crystal, space group, system, theory, remark, result
Cd2ZnSe3, Cmc21, "(110) facet, 8.2 Å thick film", DFT (r2SCAN), -, electron affinity (EA) 3.98 eV
Ra2LaMoO6, I4/mmm, "F replacing O (FO), 1-in-18 replacement", DFT (r2SCAN), -, a 6.170 Å; c-axis lattice parameter 8.695 Å; average distance from the dopant site to its nearest neighbor 2.162 Å; lattice volume change on a per-atom basis 0.771 %
Ca2WO5, C2, "Ag replacing Ca (AgCa), 1-in-8 replacement", DFT-PBEsol, doubtful: the cell isn't fully relaxed, net spin magnetization integrated over the cell 1 Bohr magnetons; maximum local spin moment 0.391 Bohr magnetons
TiTaCr4, F-43m, "Sc replacing Ti (ScTi), 1-in-4 replacement", r²SCAN+SOC, -, density of states within about 0.4 eV of the Fermi energy 0.611 states/eV per atom
Cd2ZnS2Te, Cm, -, PET-OMat-S (machine-learned potential), -, V/N 27.0 Å^3/atom
MgY2Ag5, I4/mmm, "neutral Ag vacancy (VAg) (next to 8 Ag, 4 Mg and 2 Y), vs. pure elements, 32 atoms/cell", hybrid DFT (HSE06), doubtful: it includes the strain energy of another functional's geometry, defect formation energy 0.91 eV
Ti3Ga, Pm-3m, -, DFT (r2SCAN), -, formation energy per atom -0.34 eV/atom
MoSi2-type Ti2Pd, I4/mmm, "Ta replacing Ti (TaTi), 1-in-18 replacement", OFR2, -, density of states within about 0.4 eV of the Fermi energy 0.758 states/eV per atom
ordered GaTe0.25Se0.25S0.5, -, "Sb replacing Se (SbSe) in a sheet, 1-in-4 replacement", MS1, doubtful, electron affinity (EA) 5.16 eV
Ti4Ir7Si6, Im-3m, "Sc replacing Ti (ScTi), 1-in-8 replacement", vdW-DF3-opt1, -, density of states within about 0.4 eV of the Fermi energy 0.488 states/eV per atom
Sc4InC2S, P-6m2, "(11-20) facet, 6.7 Å thick film", DFT-PBEsol, -, density of states within about 0.2 eV of the Fermi energy 0.301 states/eV per atom
CsRbCdNiF6, F-43m, -, MACE-MPA-0 (machine-learned potential), not the ground state, V/N 16.7 Å^3/atom
Ir2Co2NiAl5, -, "(110) thin film, film thickness ca. 8 Å, Miller indices {101} in the underlying tetragonal lattice, Si substitution at the outermost Al positions", DFT (LDA), -, density of states within about 0.2 eV of the Fermi energy 0.506 states/eV per atom
Ga2GeTe, I-42d, "(110) facet, 4.2 Å thick film", r²SCAN+rVV10, -, computed band-gap energy 1.36 eV
KTl2Br3, Immm, "(010) facet, 9.8 Å thick film", PET-OMat-S (machine-learned potential), -, γ_surf 0.08 J m-2
Mg2TaPd9, P4/mmm, "In replacing Mg (InMg), 1-in-8 replacement", hybrid DFT (HSE06), -, density of states within about 0.4 eV of the Fermi energy 0.397 states/eV per atom
ordered Cd0.2Hg0.4Zn0.4Te, Cm, "neutral Te vacancy (VTe) (site 4 of 5), vs. pure elements, 30 atoms/cell", PET-OMAD-S+D3(BJ) (machine-learned potential), -, defect formation energy 1.52 eV
Ag2HgSiS3Se, Cm, -, hybrid DFT (HSE06), -, computed widest gap in the density of states around EF 1.363 eV; computed E_gap (HOMO-LUMO) 1.363 eV
hcp barium, P63/mmc, "(0001) facet, 7.1 Å thick film", DFT-PBEsol, -, density of states within about 0.2 eV of the Fermi energy 1.967 states/eV per atom
Sr2AsI, -, "(11-20) thin film, thickness ≈ 9 Å, indices referred to the ordered cell, N substituted for the outermost As", DFT (r2SCAN), -, computed band-gap energy 1.39 eV
GeC, P42/mnm, -, hybrid DFT (HSE06), -, hole eff. mass (directional harmonic avg.) 0.585 m_0
CoGaGe, P4/nmm, -, DFT (r2SCAN), -, density of states within about 0.4 eV of the Fermi energy 0.343 states/eV per atom; spin polarization near EF 10.63 %; maximum local spin moment 0.718 Bohr magnetons
Zr3Se2Te4, P-3m1, "neutral Se vacancy (VSe), vs. pure elements, 36 atoms/cell", SG4, doubtful: it includes the strain energy of another functional's geometry, defect formation energy 3.27 eV
Y4AlS6, C2, -, DFT-PBEsol, -, V/N 21.3 Å^3/atom